Relaxed structures from a DFT study of these cases:
- W on Ga's site near the interface of amorphous Al2O3 on amorphous InGa3Zn2O8
- W on Ga's site with added H near the interface of amorphous Al2O3 on amorphous InGa3Zn2O8

They can include metastable forms and reference structures, such as a clean host or a free molecule. Learned potentials proposed many of the starting structures, and made any amorphous part.

A periodic cell (Al52Ga29HIn10O158WZn20, charge +3, net moment 1 μB), relaxed in HSE06:
271
Lattice="11 0 0 0 11 0 0 0 25.3497" pbc="T T T"
O 7.914 9.393 0.209
Ga 8.343 3.97 0.281
O 0.325 9.954 0.31
In 2.564 3.937 0.427
Zn 7.651 0.352 0.633
O 5.576 7.207 0.562
Zn 3.64 0.693 0.704
Ga 5.558 5.276 0.93
Ga 9.633 9.118 0.921
Ga 3.484 7.381 1.009
O 8.975 5.536 1.062
O 5.88 3.226 1.195
O 3.708 5.502 1.154
In 0.018 6.232 1.228
O 1.564 7.77 1.196
O 9.043 2.858 1.57
O 3.021 2.326 1.654
Zn 10.981 2.923 1.723
O 0.434 1.037 1.819
O 3.318 10.151 1.779
Zn 1.474 9.726 1.945
O 6.319 0.332 2.055
O 9.056 10.579 2.11
O 0.792 4.548 2.328
O 9.895 7.802 2.292
Ga 6.055 2.045 2.569
Zn 8.317 6.398 2.725
O 5.995 5.544 2.763
O 4.007 7.871 2.781
O 7.249 8.012 3.034
Ga 10.335 0.391 3.176
Zn 8.707 3.536 3.307
Ga 2.786 1.953 3.412
Ga 5.65 7.28 3.395
In 7.327 10.027 3.353
Ga 3.874 9.921 3.495
Zn 4.748 4.463 3.742
O 0.401 9.837 3.65
O 4.638 2.432 3.793
O 7.276 2.327 3.916
O 1.023 6.792 3.908
Ga 10.725 8.082 3.92
Ga 1.325 4.886 4.061
O 2.783 0.327 4.182
O 8.671 5.176 4.211
O 9.969 1.843 4.298
Zn 2.854 7.222 4.322
O 5.485 9.956 4.385
O 1.808 3.017 4.491
O 3.192 5.279 4.627
O 8.606 10.63 4.917
O 3.136 8.948 5.117
O 5.269 7.314 5.239
Zn 1.633 10.184 5.242
Ga 8.26 1.451 5.251
Ga 5.4 2.339 5.524
O 5.811 4.149 5.494
O 9.914 7.904 5.511
Zn 10.617 2.981 5.82
O 0.539 4.711 5.779
Ga 4.892 9.035 5.936
In 7.71 4.92 6.052
O 6.607 1.149 6.197
Zn 4.685 5.741 6.174
O 8.689 2.86 6.484
In 2.409 3.713 6.458
Zn 10.678 6.313 6.498
In 8.961 9.357 6.568
O 3.964 2.251 6.707
O 0.621 10.067 6.849
O 6.921 8.985 7.071
O 0.909 2.436 7.331
O 9.037 5.776 7.302
O 4.718 10.278 7.33
O 6.148 5.784 7.499
O 1.127 7.107 7.538
Ga 6.526 10.802 7.515
O 3.557 5.016 7.632
Zn 1.363 0.569 7.706
O 8.462 0.151 7.917
Ga 0.599 8.698 8.139
Ga 4.296 1.591 8.389
In 7.926 2.281 8.45
O 4.082 8.001 8.4
Zn 2.711 6.578 8.483
In 6.163 7.571 8.536
O 9.742 8.899 8.535
Ga 5.228 4.598 8.743
O 2.981 0.364 8.877
O 6.03 1.081 8.855
Ga 0.26 2.666 9.083
Zn 8.819 5.193 9.075
Ga 3.973 9.69 9.133
O 6.994 3.994 9.214
O 0.069 0.797 9.322
O 9.6 3.315 9.409
O 4.299 3.082 9.487
Ga 9.484 10.765 9.514
O 1.274 9.182 9.758
O 1.556 3.703 9.884
O 7.639 7.006 9.86
O 5.866 9.608 9.938
O 5.063 5.921 10.064
Ga 9.237 7.867 10.101
O 10.144 6.296 10.181
O 8.302 1.041 10.401
Zn 1.662 0.062 10.472
O 2.273 6.521 10.463
Zn 6.458 0.438 10.736
H 5.806 9.066 10.736
Ga 3.078 3.128 10.861
Zn 6.85 5.464 10.944
In 0.582 5.176 11.028
O 9.453 9.504 10.971
O 3.402 9.593 11.018
Ga 2.064 8.277 11.228
O 2.724 1.494 11.541
In 9.048 2.576 11.535
Ga 3.875 6.086 11.495
O 0.346 0.282 12.045
O 10.833 3.351 12
O 8.068 4.357 11.959
O 3.561 4.374 12.129
O 7.56 8.294 12.396
O 5.647 0.733 12.454
O 5.721 6.137 12.544
Ga 10.474 9.768 12.491
O 0.671 8.335 12.555
Zn 4.173 10.434 12.656
O 2.944 7.252 12.766
Ga 1.678 1.118 12.998
O 0.707 5.422 13.109
O 4.979 8.64 13.328
O 8.278 1.585 13.474
W 6.487 7.615 13.532
Ga 6.418 1.807 13.71
Al 0.097 3.862 13.679
Al 7.931 4.492 13.685
Al 1.019 6.996 13.743
Zn 4.703 4.628 13.75
O 2.597 10.755 13.812
O 6.384 3.642 13.982
O 1.121 2.437 14.085
O 7.845 6.165 14.297
O 9.879 10.17 14.251
Al 3.667 7.662 14.388
O 9.469 3.966 14.452
Ga 9.253 0.848 14.845
O 10.571 7.368 14.776
O 4.927 6.478 14.909
O 2.215 6.653 15.054
O 6.925 8.415 15.083
O 3.541 3.94 15.313
O 5.528 1.586 15.399
Al 9.07 6.698 15.511
O 3.52 9.002 15.527
Al 10.354 8.992 15.514
Al 2.414 10.402 15.554
O 0.69 4.17 15.737
Al 2.248 5.072 15.801
Al 1.159 2.347 15.878
O 10.371 1.885 16.015
O 2.342 1.096 16.112
O 0.804 9.736 16.138
O 8.013 0.386 16.172
Al 4.741 3.036 16.263
Al 9.817 3.718 16.295
O 8.988 8.29 16.393
Al 6.243 0.409 16.484
Al 5.307 6.196 16.583
O 9.076 5.359 16.664
O 8.136 3.092 16.844
O 5.722 4.47 16.818
Al 7.255 8.567 16.823
O 5.79 9.784 16.817
O 6.908 6.673 17.182
Al 4.221 9.105 17.231
Al 7.457 4.684 17.28
O 4.265 7.334 17.437
O 2.522 5.252 17.542
O 2.953 10.267 17.548
Al 8.208 1.525 17.59
O 4.262 2.191 17.719
O 1.516 2.662 17.782
Al 1.159 9.679 17.937
Al 2.719 1.144 17.963
O 6.562 1.105 18.083
O 10.336 3.594 18.204
O 1.542 7.986 18.245
Al 2.802 6.822 18.3
Al 1.227 4.361 18.478
O 1.032 0.354 18.617
O 9.464 0.973 18.641
Al 10.998 1.926 18.636
O 0.24 5.814 18.646
O 7.214 8.687 18.597
O 10.472 9.239 18.562
O 7.696 4.892 19.023
Al 7.428 6.921 19.012
Al 9.596 5.136 19.086
Al 10.864 7.535 19.098
Al 5.195 1.69 19.225
O 9.15 6.911 19.227
O 4.713 9.261 19.478
Al 9.568 10.393 19.52
O 3.477 0.979 19.657
Al 6.46 9.822 19.778
O 3.479 6.735 19.896
O 6.042 6.453 20.039
O 6.126 2.913 20.198
O 1.975 4.3 20.157
O 0.577 2.007 20.307
O 5.773 0.427 20.448
O 8.074 10.336 20.361
Al 1.093 0.249 20.537
Al 6.234 4.703 20.56
Al 4.912 7.766 20.623
O 2.157 9.792 20.553
Al 3.855 10.479 20.628
O 9.963 4.728 20.754
O 0.344 7.484 20.799
O 10.532 10.516 20.934
Al 3.028 5.487 21.005
Al 1.438 3.06 21.344
O 6.388 8.765 21.301
O 4.494 4.587 21.399
Al 6.74 1.71 21.549
Al 1.825 8.227 21.609
Al 0.206 5.84 21.683
O 3.701 8.347 21.863
O 8.397 2.418 21.969
O 7.31 4.952 22.013
Al 7.747 9.69 21.989
O 1.948 6.308 22.106
Al 8.969 4.274 22.151
O 1.169 0.521 22.311
O 2.836 2.5 22.298
O 4.031 10.986 22.426
O 0.584 4.049 22.473
O 7.067 0.173 22.744
Al 4.293 3.401 22.69
Al 10.757 10.315 22.698
O 5.758 2.465 22.847
O 9.216 9.128 22.785
O 9.867 6.009 22.865
Al 2.643 0.875 23.083
O 5.137 6.517 23.142
O 0.951 8.949 23.08
Al 6.667 5.842 23.416
Al 4.307 7.981 23.475
Al 5.454 10.884 23.509
Al 8.833 1.821 23.589
Al 9.36 7.518 23.579
O 9.376 3.639 23.941
O 10.11 0.619 23.95
O 7.661 7.198 23.976
O 5.536 9.192 24.037
Al 0.142 4.007 24.132
O 4.18 3.569 24.435
O 3.008 8.076 24.642
O 2.21 0.575 24.721
Al 5.801 2.618 24.767
O 6.723 4.666 24.796
Al 1.184 8.465 24.813
O 5.158 0.918 24.883
O 7.607 1.976 24.856
O 1.014 5.214 25.02
O 10.404 7.76 24.983
Al 6.683 8.261 25.041
O 0.643 2.648 25.128
Al 0.532 0.807 25.306

A periodic cell (Al52Ga29In10O158WZn20, charge +3), relaxed in r2SCAN:
270
Lattice="11 0 0 0 11 0 0 0 25.3497" pbc="T T T"
O 7.914 9.403 0.228
Ga 8.335 3.941 0.312
O 0.333 9.962 0.337
In 2.55 3.933 0.456
Zn 7.67 0.371 0.65
O 5.594 7.201 0.624
Zn 3.656 0.687 0.724
Ga 9.636 9.126 0.939
Ga 5.553 5.256 0.956
Ga 3.475 7.378 1.029
O 8.973 5.515 1.086
O 5.879 3.219 1.216
O 3.703 5.499 1.185
In 0.015 6.238 1.239
O 1.561 7.778 1.221
O 9.022 2.823 1.614
O 3.043 2.315 1.672
Zn 10.958 2.923 1.77
O 3.321 10.139 1.779
O 0.44 1.046 1.864
O 6.309 0.335 2.044
Zn 1.476 9.729 1.981
O 9.061 10.595 2.123
O 0.809 4.543 2.322
O 9.889 7.804 2.311
Ga 6.027 2.037 2.595
Zn 8.321 6.375 2.748
O 6.004 5.514 2.793
O 3.991 7.861 2.796
O 7.266 7.996 3.039
Ga 10.33 0.392 3.224
In 7.328 10.025 3.346
Ga 2.772 1.949 3.428
Zn 8.686 3.504 3.354
Ga 5.651 7.271 3.366
Ga 3.872 9.902 3.506
O 0.403 9.839 3.68
O 4.623 2.436 3.832
Zn 4.758 4.46 3.798
O 1.022 6.796 3.926
Ga 10.72 8.089 3.941
O 7.239 2.3 3.968
Ga 1.313 4.887 4.062
O 2.775 0.316 4.187
O 8.676 5.157 4.237
O 9.939 1.855 4.327
Zn 2.863 7.215 4.366
O 5.495 9.972 4.37
O 1.763 3.006 4.491
O 3.175 5.259 4.651
O 8.626 10.626 4.914
O 3.156 8.943 5.13
O 5.267 7.309 5.2
Ga 8.228 1.426 5.316
Zn 1.663 10.177 5.277
O 9.88 7.9 5.52
Ga 5.424 2.308 5.556
O 5.801 4.147 5.56
Zn 10.599 2.999 5.821
O 0.522 4.724 5.786
Ga 4.961 9.049 5.951
In 7.685 4.954 6.089
Zn 4.692 5.804 6.201
O 6.612 1.141 6.306
In 2.409 3.744 6.447
O 8.689 2.862 6.515
Zn 10.666 6.324 6.496
In 8.861 9.329 6.569
O 3.939 2.279 6.694
O 0.616 10.087 6.852
O 6.813 8.958 6.985
O 4.63 10.38 7.241
O 0.902 2.447 7.317
O 9.048 5.778 7.319
O 6.142 5.879 7.527
O 1.117 7.129 7.508
O 3.55 5.062 7.622
Zn 1.382 0.588 7.682
Ga 6.437 10.719 7.74
O 8.413 0.102 7.937
Ga 0.573 8.711 8.128
O 4.03 8.044 8.33
Ga 4.277 1.651 8.385
In 7.863 2.271 8.446
Zn 2.699 6.622 8.46
O 9.709 8.875 8.512
Ga 5.221 4.656 8.726
In 6.112 7.651 8.684
O 2.96 0.424 8.88
O 6.002 1.216 8.891
Ga 0.229 2.667 9.061
Zn 8.796 5.201 9.091
Ga 4.024 9.745 9.076
O 6.981 4.035 9.201
O 0.049 0.8 9.297
O 9.565 3.306 9.401
O 4.263 3.164 9.465
O 5.933 9.723 9.54
Ga 9.469 10.762 9.499
O 1.536 3.71 9.841
O 1.205 9.202 9.766
O 7.666 6.966 9.875
O 5.065 5.983 10.056
O 10.171 6.305 10.147
Ga 9.239 7.865 10.111
Zn 1.661 0.076 10.444
O 8.272 1.012 10.394
O 2.274 6.538 10.438
Zn 6.449 0.247 10.706
Ga 3.057 3.155 10.843
Zn 6.854 5.44 10.939
In 0.593 5.181 11.012
O 9.449 9.512 10.955
O 3.413 9.611 10.957
Ga 2.067 8.302 11.189
O 2.727 1.512 11.515
In 9.055 2.538 11.518
Ga 3.879 6.118 11.486
O 8.081 4.338 11.942
O 0.333 0.305 12.021
O 10.839 3.347 11.975
O 3.538 4.402 12.115
O 5.67 0.674 12.422
O 7.66 8.239 12.396
O 5.735 6.113 12.53
O 0.675 8.343 12.531
Ga 10.479 9.776 12.469
Zn 4.198 10.383 12.605
O 2.948 7.277 12.748
Ga 1.693 1.112 12.974
O 0.717 5.421 13.096
O 5.004 8.634 13.301
O 8.286 1.57 13.454
W 6.52 7.607 13.507
Ga 6.414 1.776 13.669
Al 0.104 3.856 13.658
Al 7.933 4.467 13.671
Zn 4.71 4.631 13.726
Al 1.034 7.003 13.72
O 2.608 10.731 13.767
O 6.378 3.615 13.951
O 1.131 2.431 14.063
O 9.883 10.165 14.231
O 7.847 6.134 14.304
O 9.474 3.944 14.437
Al 3.688 7.667 14.371
Ga 9.264 0.844 14.832
O 10.582 7.361 14.755
O 4.938 6.473 14.894
O 2.23 6.658 15.036
O 6.953 8.418 15.063
O 3.546 3.935 15.283
O 5.53 1.567 15.371
Al 9.085 6.686 15.499
O 3.54 9.005 15.513
Al 10.364 8.987 15.495
Al 2.43 10.401 15.521
O 0.697 4.167 15.718
Al 2.256 5.072 15.779
Al 1.175 2.341 15.858
O 10.387 1.873 16.006
O 2.365 1.093 16.083
O 0.816 9.738 16.115
O 8.025 0.372 16.16
Al 4.751 3.028 16.231
Al 9.826 3.708 16.283
O 9.007 8.279 16.389
Al 6.25 0.394 16.461
Al 5.318 6.193 16.569
O 9.09 5.35 16.659
O 8.142 3.078 16.833
O 5.733 4.464 16.796
Al 7.273 8.565 16.812
O 5.802 9.77 16.803
O 6.917 6.677 17.177
Al 4.23 9.105 17.23
Al 7.465 4.675 17.271
O 4.274 7.331 17.427
O 2.533 5.244 17.524
O 2.963 10.27 17.541
Al 8.21 1.511 17.586
O 4.273 2.195 17.698
O 1.526 2.655 17.767
Al 2.73 1.144 17.947
Al 1.163 9.682 17.918
O 6.563 1.083 18.073
O 10.343 3.587 18.197
O 1.55 7.987 18.227
Al 2.807 6.817 18.283
Al 1.243 4.354 18.47
O 1.04 0.351 18.61
O 9.467 0.967 18.641
Al 0.004 1.919 18.631
O 0.254 5.81 18.643
O 7.236 8.697 18.592
O 10.476 9.24 18.553
O 7.703 4.887 19.016
Al 7.437 6.925 19.007
Al 9.606 5.129 19.082
Al 10.874 7.535 19.09
Al 5.202 1.697 19.213
O 9.159 6.909 19.224
O 4.719 9.265 19.465
Al 9.569 10.385 19.523
O 3.478 0.997 19.649
Al 6.47 9.827 19.772
O 3.475 6.734 19.884
O 6.045 6.457 20.031
O 6.138 2.911 20.193
O 1.982 4.289 20.154
O 0.577 2.003 20.305
O 5.762 0.425 20.449
O 8.076 10.349 20.374
Al 1.102 0.246 20.538
Al 6.243 4.705 20.556
Al 4.908 7.77 20.604
O 2.179 9.796 20.563
Al 3.874 10.505 20.625
O 9.968 4.728 20.754
O 0.352 7.49 20.796
O 10.543 10.503 20.936
Al 3.031 5.484 20.998
O 6.388 8.762 21.299
Al 1.439 3.053 21.351
O 4.504 4.596 21.397
Al 6.738 1.71 21.559
Al 1.836 8.229 21.614
Al 0.208 5.843 21.688
O 3.714 8.316 21.873
O 8.403 2.413 21.976
O 7.316 4.955 22.016
Al 7.744 9.687 21.999
O 1.952 6.298 22.109
Al 8.976 4.27 22.155
O 1.175 0.528 22.317
O 2.846 2.504 22.304
O 4.035 10.979 22.437
O 0.578 4.037 22.483
Al 4.294 3.422 22.705
Al 10.762 10.319 22.705
O 7.057 0.17 22.755
O 9.217 9.129 22.796
O 5.765 2.487 22.855
O 9.871 6.013 22.872
Al 2.65 0.88 23.098
O 0.96 8.952 23.091
O 5.128 6.474 23.217
Al 6.677 5.825 23.438
Al 4.307 7.955 23.489
Al 5.451 10.862 23.531
Al 8.843 1.823 23.601
Al 9.359 7.518 23.593
O 10.118 0.62 23.969
O 9.376 3.64 23.958
O 7.663 7.19 24.003
Al 0.142 4.013 24.148
O 5.536 9.17 24.057
O 4.175 3.572 24.456
O 2.215 0.587 24.742
O 3.007 8.069 24.656
Al 5.799 2.623 24.777
O 6.726 4.644 24.813
Al 1.188 8.47 24.83
O 5.156 0.92 24.887
O 7.612 1.98 24.87
O 1.016 5.237 25.016
O 10.402 7.766 24.999
Al 6.686 8.252 25.076
O 0.634 2.659 25.166
Al 0.538 0.813 25.34

A periodic cell (Al52Ga29In10O158WZn20, charge +1), relaxed in r2SCAN:
270
Lattice="11 0 0 0 11 0 0 0 25.3497" pbc="T T T"
O 7.855 9.367 0.224
Ga 8.329 3.887 0.28
O 0.285 9.912 0.286
In 2.512 3.897 0.446
Zn 7.503 0.3 0.621
Zn 3.623 0.662 0.682
O 5.608 7.195 0.748
Ga 9.585 9.091 0.917
Ga 5.532 5.23 0.956
Ga 3.432 7.344 1.004
O 8.962 5.452 1.121
O 5.818 3.189 1.211
O 3.678 5.47 1.163
In 10.99 6.19 1.23
O 1.512 7.732 1.197
O 8.996 2.803 1.631
O 3.015 2.277 1.672
Zn 10.937 2.87 1.712
O 3.306 10.083 1.721
O 0.384 0.99 1.786
Zn 1.451 9.709 1.9
O 6.277 0.336 2.148
O 9 10.543 2.119
O 0.816 4.465 2.306
O 9.867 7.777 2.306
Ga 6.041 2.07 2.614
O 6.008 5.483 2.795
Zn 8.31 6.363 2.752
O 3.931 7.804 2.789
O 7.276 7.965 3.101
Ga 10.288 0.365 3.159
Zn 8.71 3.594 3.323
Ga 5.632 7.264 3.306
Ga 2.824 1.977 3.444
Ga 3.867 9.839 3.443
In 7.304 9.991 3.412
O 0.389 9.819 3.6
O 4.648 2.507 3.862
Zn 4.784 4.541 3.902
O 0.97 6.705 3.869
Ga 10.725 8.057 3.924
O 7.26 2.396 3.975
O 2.872 0.314 4.131
Ga 1.288 4.801 4.063
O 9.994 1.847 4.284
O 8.725 5.197 4.287
Zn 2.806 7.126 4.335
O 5.446 9.764 4.372
O 1.769 2.937 4.558
O 3.131 5.199 4.711
O 8.659 10.65 4.902
O 2.996 8.889 5.06
Zn 1.624 10.292 5.127
Ga 8.305 1.473 5.245
O 5.203 7.198 5.156
Ga 5.495 2.396 5.557
O 5.88 4.218 5.627
O 10.037 7.972 5.593
Zn 10.701 2.912 5.841
O 0.54 4.685 5.806
Ga 4.699 8.836 5.945
O 6.658 1.117 6.18
In 7.794 4.943 6.175
Zn 4.791 5.846 6.402
O 8.76 2.842 6.508
In 2.471 3.843 6.507
Zn 10.73 6.308 6.526
In 9.082 9.496 6.636
O 4.051 2.396 6.743
O 0.582 10.278 6.7
O 4.567 10.37 7.016
O 7.06 9.082 7.144
O 0.978 2.473 7.405
O 9.174 5.727 7.423
O 1.298 7.052 7.416
Ga 6.346 10.756 7.458
O 6.311 5.936 7.636
Zn 1.532 0.611 7.678
O 3.657 5.075 7.799
O 4.253 7.939 7.832
Ga 0.812 8.738 7.781
O 8.77 0.203 7.996
Ga 4.436 1.817 8.442
In 8.011 2.182 8.48
O 10.052 8.829 8.454
Zn 2.806 6.72 8.595
In 6.266 7.758 8.725
Ga 3.867 9.678 8.676
O 3.122 0.632 8.839
O 6.116 1.106 8.765
Ga 5.445 4.725 8.888
O 2.045 9.339 8.969
O 7.162 3.972 9.126
Ga 0.378 2.696 9.169
Zn 8.916 5.091 9.185
O 9.669 3.187 9.517
O 0.272 0.826 9.576
O 4.49 3.21 9.644
O 5.543 9.621 9.576
Ga 9.623 10.858 9.64
O 1.62 3.885 9.851
O 7.856 7.203 9.971
Ga 9.563 7.87 10.002
O 5.294 6.059 10.2
O 10.304 6.219 10.179
Zn 1.887 10.962 10.301
O 8.256 0.917 10.512
Zn 6.344 0.076 10.64
O 2.438 6.813 10.695
Ga 3.098 3.25 10.824
O 10.021 9.493 10.882
In 0.802 5.311 11.191
Zn 7.179 5.829 11.229
O 3.056 9.813 11.284
O 2.456 1.659 11.487
In 9.125 2.502 11.633
Ga 4.189 6.325 11.678
Ga 2.247 8.338 11.902
O 5.387 0.943 12.13
O 10.949 3.393 12.102
O 8.146 4.398 12.06
O 3.475 4.581 12.07
Zn 3.685 0.162 12.525
O 6.053 6.855 12.521
O 10.348 0.712 12.678
Ga 1.055 1.478 12.748
O 8.453 8.499 12.708
Ga 10.118 9.683 12.763
O 0.655 8.406 12.934
O 3.518 7.501 12.994
O 0.61 5.631 13.237
W 6.793 8.368 13.358
O 1.981 0.005 13.503
Ga 6.236 1.827 13.459
O 8.11 1.997 13.601
O 6.053 3.65 13.658
Zn 4.178 4.134 13.782
Al 7.842 4.166 13.791
Al 0.145 4.032 13.858
O 1.332 2.706 14.027
O 6.584 10.072 14.055
Al 0.674 7.095 14.187
O 9.725 10.095 14.54
O 9.501 4.019 14.566
Ga 9.389 0.947 14.71
O 7.501 5.651 14.779
Al 3.727 7.531 14.835
O 4.218 5.738 14.989
O 5.779 7.701 15.046
O 3.415 9.325 15.125
O 5.52 1.435 15.188
O 2.062 6.822 15.2
O 10.302 7.312 15.232
Al 2.05 10.482 15.164
O 3.297 3.463 15.495
Al 5.881 5.857 15.619
Al 6.437 10.96 15.56
Al 8.766 6.544 15.742
Al 1.505 2.518 15.807
O 0.813 4.306 15.766
Al 2.51 5.161 15.815
O 10.538 1.933 15.886
O 8.06 0.418 16.037
Al 10.005 9.006 15.966
O 2.332 0.97 16.055
O 0.734 9.643 16.057
Al 4.788 2.77 16.219
O 8.337 8.259 16.183
Al 9.837 3.606 16.374
O 5.836 4.19 16.482
O 5.733 9.805 16.632
Al 6.665 8.262 16.78
Al 4.075 9.335 16.796
O 9.042 5.224 16.918
O 8.143 2.92 16.971
O 4.054 7.61 16.978
O 6.739 6.427 17.16
Al 7.363 4.472 17.36
Al 8.036 1.289 17.582
O 2.607 5.307 17.565
O 4.365 2.004 17.705
O 1.614 2.612 17.75
O 2.939 10.22 17.673
Al 1.196 9.648 17.803
Al 2.747 1.054 17.933
Al 2.906 6.961 18.15
O 10.284 9.161 18.142
O 10.406 3.515 18.184
O 6.588 0.654 18.348
O 1.475 7.978 18.256
Al 1.275 4.361 18.379
O 9.451 0.88 18.535
Al 0.01 1.849 18.548
O 6.931 8.552 18.515
O 0.978 0.26 18.58
O 0.212 5.767 18.595
Al 9.553 5.097 18.948
Al 7.332 6.853 18.972
Al 10.832 7.471 18.987
O 7.596 4.812 19.08
O 9.08 6.895 19.092
Al 5.199 1.593 19.256
Al 6.436 10.07 19.43
Al 9.541 10.295 19.373
O 4.766 9.354 19.619
O 3.435 0.974 19.691
O 3.537 6.789 19.764
O 1.982 4.265 20.082
O 6.028 6.432 20.1
O 6.075 2.892 20.186
O 8.04 10.159 20.239
O 0.565 1.941 20.252
Al 1.085 0.189 20.485
Al 6.222 4.686 20.549
O 5.728 0.448 20.618
Al 4.981 7.842 20.618
O 2.181 9.763 20.599
O 9.883 4.742 20.668
O 0.251 7.516 20.713
Al 3.868 10.497 20.676
Al 3.031 5.516 20.847
O 10.534 10.362 20.79
Al 1.412 3.047 21.263
O 4.455 4.612 21.406
Al 1.805 8.182 21.548
O 6.347 8.619 21.543
Al 6.682 1.724 21.568
Al 0.128 5.843 21.563
O 1.879 6.267 21.946
O 3.675 8.193 21.879
Al 7.681 9.63 21.907
O 8.363 2.389 21.95
O 7.277 4.906 22.039
Al 8.954 4.242 22.109
O 1.092 0.452 22.281
O 2.779 2.472 22.28
O 0.493 3.99 22.4
O 3.981 10.931 22.496
Al 10.704 10.228 22.61
Al 4.225 3.41 22.688
O 9.174 9.094 22.738
O 7.099 0.147 22.781
O 9.845 5.991 22.818
O 5.715 2.485 22.869
O 0.901 8.87 23.046
Al 2.568 0.84 23.059
Al 6.65 5.781 23.451
O 5.072 6.391 23.453
Al 9.316 7.489 23.547
Al 4.277 7.91 23.484
Al 5.45 10.803 23.519
Al 8.76 1.731 23.562
O 10.068 0.564 23.918
O 9.337 3.605 23.935
O 7.648 7.129 24.037
Al 0.108 3.975 24.08
O 5.456 9.138 24.134
O 4.111 3.499 24.452
O 2.954 8.024 24.64
O 2.17 0.561 24.716
Al 5.76 2.596 24.771
O 6.708 4.6 24.834
Al 1.131 8.411 24.785
O 5.199 0.856 24.915
O 7.587 1.958 24.884
O 0.973 5.189 24.988
O 10.344 7.718 24.98
O 0.596 2.622 25.112
Al 6.64 8.196 25.071
Al 0.472 0.767 25.263
